Computed values

According to r2SCAN+D3(BJ), Pt1 S6 Sn2 [C2/m] has a volume of 21.6 Å³/atom. At the r2SCAN meta-GGA level, B6 Hf1 Nb1 Sc1 [P-6m2] shows a volume of 9.6 Å³/atom.